Relaxed structures from a DFT study of CH4 adsorbed on Ge(111), with one Cl on each top Ge atom

They can include metastable forms and reference structures, such as a clean host or a free molecule. Learned potentials proposed many of the starting structures, and made any amorphous part.

A slab (CCl9Ge54H13), relaxed in r2SCAN+rVV10 with the first 27 atoms held:
77
Lattice="11.9997 0 0 -5.9999 10.3921 0 0 0 28" pbc="T T F"
H 0 0 5
H 4 0 5
H 8 0 5
H -2 3.464 5
H 2 3.464 5
H 6 3.464 5
H -4 6.928 5
H 0 6.928 5
H 4 6.928 5
Ge 0 0 6.541
Ge 4 0 6.541
Ge 8 0 6.541
Ge -2 3.464 6.541
Ge 2 3.464 6.541
Ge 6 3.464 6.541
Ge -4 6.928 6.541
Ge 0 6.928 6.541
Ge 4 6.928 6.541
Ge 0 2.309 7.357
Ge 4 2.309 7.357
Ge 8 2.309 7.357
Ge -2 5.773 7.357
Ge 2 5.773 7.357
Ge 6 5.773 7.357
Ge -4 9.237 7.357
Ge 0 9.237 7.357
Ge 4 9.237 7.357
Ge 0.003 2.308 9.793
Ge 4.003 2.308 9.793
Ge 8.003 2.308 9.793
Ge -1.997 5.771 9.793
Ge 2.003 5.771 9.793
Ge 6.003 5.771 9.793
Ge -3.997 9.235 9.793
Ge 0.003 9.236 9.793
Ge 4.003 9.236 9.793
Ge 2.004 1.152 10.612
Ge 6.004 1.152 10.614
Ge 10.004 1.152 10.614
Ge 0.004 4.616 10.614
Ge 4.004 4.616 10.614
Ge 8.004 4.616 10.615
Ge -1.995 8.08 10.614
Ge 2.004 8.08 10.614
Ge 6.004 8.08 10.614
Ge 2.006 1.151 13.059
Ge 6.006 1.151 13.062
Ge 10.006 1.151 13.062
Ge 0.006 4.615 13.062
Ge 4.006 4.615 13.062
Ge 8.006 4.615 13.064
Ge -1.994 8.079 13.062
Ge 2.006 8.079 13.062
Ge 6.006 8.079 13.062
Ge -1.992 3.459 13.84
Ge 2.007 3.459 13.838
Ge 6.007 3.459 13.84
Ge -3.993 6.924 13.84
Ge 0.007 6.924 13.84
Ge 4.007 6.924 13.84
Ge -5.992 10.388 13.838
Ge -1.993 10.388 13.838
Ge 2.007 10.388 13.84
Cl 2.011 3.45 15.992
Cl -1.985 3.456 15.995
Cl 6.008 3.456 15.995
Cl -3.988 6.925 15.995
Cl 0.011 6.921 15.994
Cl 4.012 6.921 15.994
Cl -5.981 10.39 15.992
Cl -1.996 10.39 15.992
Cl 2.012 10.386 15.994
H 2.009 0.146 18.595
H 1.12 1.683 18.595
H 2.896 1.684 18.599
C 2.008 1.171 18.961
H 2.006 1.169 20.049

A slab (CCl9Ge54H13), relaxed in r2SCAN+rVV10 with the first 27 atoms held:
77
Lattice="11.9997 0 0 -5.9999 10.3921 0 0 0 28" pbc="T T F"
H 0 0 5
H 4 0 5
H 8 0 5
H -2 3.464 5
H 2 3.464 5
H 6 3.464 5
H -4 6.928 5
H 0 6.928 5
H 4 6.928 5
Ge 0 0 6.541
Ge 4 0 6.541
Ge 8 0 6.541
Ge -2 3.464 6.541
Ge 2 3.464 6.541
Ge 6 3.464 6.541
Ge -4 6.928 6.541
Ge 0 6.928 6.541
Ge 4 6.928 6.541
Ge 0 2.309 7.357
Ge 4 2.309 7.357
Ge 8 2.309 7.357
Ge -2 5.773 7.357
Ge 2 5.773 7.357
Ge 6 5.773 7.357
Ge -4 9.237 7.357
Ge 0 9.237 7.357
Ge 4 9.237 7.357
Ge 0.002 2.308 9.793
Ge 4.002 2.307 9.793
Ge 8.002 2.308 9.793
Ge -1.998 5.771 9.793
Ge 2.002 5.771 9.793
Ge 6.003 5.771 9.793
Ge -3.998 9.235 9.793
Ge 0.002 9.235 9.793
Ge 4.002 9.235 9.793
Ge 2.003 1.152 10.613
Ge 6.003 1.152 10.614
Ge 10.003 1.152 10.613
Ge 0.004 4.616 10.614
Ge 4.004 4.615 10.613
Ge 8.004 4.616 10.615
Ge -1.996 8.08 10.614
Ge 2.004 8.08 10.614
Ge 6.004 8.079 10.613
Ge 2.005 1.151 13.06
Ge 6.004 1.151 13.063
Ge 10.004 1.151 13.061
Ge 0.005 4.615 13.062
Ge 4.005 4.615 13.061
Ge 8.005 4.615 13.064
Ge -1.995 8.079 13.063
Ge 2.005 8.079 13.062
Ge 6.005 8.078 13.06
Ge -1.993 3.459 13.84
Ge 2.007 3.459 13.838
Ge 6.006 3.459 13.84
Ge -3.994 6.924 13.84
Ge 0.006 6.923 13.84
Ge 4.006 6.923 13.839
Ge -5.994 10.386 13.836
Ge -1.995 10.388 13.84
Ge 2.006 10.387 13.84
Cl 3.995 0.001 15.994
Cl -1.986 3.455 15.995
Cl 2.016 3.457 15.993
Cl 6.008 3.455 15.995
Cl -3.989 6.924 15.995
Cl 0.009 6.921 15.995
Cl 4.01 6.92 15.993
Cl -5.99 10.378 15.99
Cl 2.01 10.385 15.994
H 1.425 1.461 18.272
H -3.822 10.312 18.727
H 3.112 1.428 18.822
C 2.127 0.983 18.952
H 1.796 1.123 19.979

A slab (CCl9Ge54H13), relaxed in r2SCAN+rVV10 with the first 27 atoms held:
77
Lattice="11.9997 0 0 -5.9999 10.3921 0 0 0 28" pbc="T T F"
H 0 0 5
H 4 0 5
H 8 0 5
H -2 3.464 5
H 2 3.464 5
H 6 3.464 5
H -4 6.928 5
H 0 6.928 5
H 4 6.928 5
Ge 0 0 6.541
Ge 4 0 6.541
Ge 8 0 6.541
Ge -2 3.464 6.541
Ge 2 3.464 6.541
Ge 6 3.464 6.541
Ge -4 6.928 6.541
Ge 0 6.928 6.541
Ge 4 6.928 6.541
Ge 0 2.309 7.357
Ge 4 2.309 7.357
Ge 8 2.309 7.357
Ge -2 5.773 7.357
Ge 2 5.773 7.357
Ge 6 5.773 7.357
Ge -4 9.237 7.357
Ge 0 9.237 7.357
Ge 4 9.237 7.357
Ge 0.003 2.308 9.793
Ge 4.003 2.308 9.793
Ge 8.003 2.308 9.793
Ge -1.997 5.772 9.793
Ge 2.003 5.772 9.793
Ge 6.003 5.771 9.793
Ge -3.997 9.236 9.793
Ge 0.003 9.236 9.793
Ge 4.003 9.236 9.793
Ge 2.004 1.152 10.614
Ge 6.004 1.152 10.613
Ge 10.004 1.152 10.613
Ge 0.005 4.616 10.614
Ge 4.004 4.616 10.613
Ge 8.004 4.616 10.614
Ge -1.995 8.08 10.614
Ge 2.004 8.08 10.614
Ge 6.005 8.08 10.613
Ge 2.006 1.152 13.063
Ge 6.005 1.152 13.061
Ge 10.006 1.152 13.061
Ge 0.006 4.616 13.063
Ge 4.006 4.615 13.061
Ge 8.006 4.616 13.062
Ge -1.994 8.08 13.062
Ge 2.007 8.08 13.062
Ge 6.007 8.08 13.061
Ge -1.993 3.46 13.839
Ge 2.007 3.461 13.84
Ge 6.007 3.46 13.839
Ge -3.992 6.924 13.84
Ge 0.008 6.925 13.839
Ge 4.009 6.924 13.837
Ge -5.993 10.388 13.84
Ge -1.992 10.388 13.84
Ge 2.007 10.389 13.837
Cl -1.989 3.457 15.994
Cl 2.012 3.461 15.994
Cl 6.011 3.457 15.993
Cl -3.988 6.923 15.994
Cl 0.012 6.926 15.995
Cl 4.016 6.924 15.992
Cl -5.993 10.384 15.995
Cl -1.987 10.386 15.994
Cl 2.011 10.38 15.99
H 2.014 7.886 18.177
H 3.279 9.024 18.682
C 2.352 8.538 18.98
H 1.592 9.293 19.176
H 2.521 7.952 19.882
